DFT results

Cd<sub>3</sub>Se<sub>2</sub>S (No. 9)
functional: r²SCAN+rVV10 and r²SCAN
effective e<sub>33</sub> along the optimum direction: 0.30 C/m2
maximum d<sub>33</sub> over all directions: 6.6 pC/N
max. piezo charge constant d (shear mode): 11.5 pC/N
magnitude of the hydrostatic piezoelectric strain constant: 0.0 pC/N
maximum longitudinal piezoelectric voltage coefficient: 75.8 mV m/N
largest squared thickness coupling factor: 1.2 %

Cd4Te3S (Pmm2)
functional: r²SCAN+rVV10 and r²SCAN
effective e<sub>33</sub> along the optimum direction: 0.16 C/m2
maximum d<sub>33</sub> over all directions: 3.9 pC/N
max. piezo charge constant d (shear mode): 7.1 pC/N
magnitude of the hydrostatic piezoelectric strain constant: 0.2 pC/N
maximum longitudinal piezoelectric voltage coefficient: 42.0 mV m/N
largest squared thickness coupling factor: 0.4 %

MgBeS<sub>2</sub> (No. 122)
functional: r2SCAN
effective e<sub>33</sub> along the optimum direction: 0.19 C/m2
maximum d<sub>33</sub> over all directions: 2.1 pC/N
max. piezo charge constant d (shear mode): 7.2 pC/N
magnitude of the hydrostatic piezoelectric strain constant: 0.0 pC/N
maximum longitudinal piezoelectric voltage coefficient: 32.8 mV m/N
largest squared thickness coupling factor: 0.4 %

Na<sub>3</sub>Eu(CO<sub>3</sub>)<sub>3</sub> (No. 40)
functional: r²SCAN and HSE06
effective e<sub>33</sub> along the optimum direction: 0.25 C/m2
maximum d<sub>33</sub> over all directions: 3.3 pC/N
max. piezo charge constant d (shear mode): 6.2 pC/N
magnitude of the hydrostatic piezoelectric strain constant: 1.3 pC/N
maximum longitudinal piezoelectric voltage coefficient: 53.9 mV m/N
largest squared thickness coupling factor: 1.0 %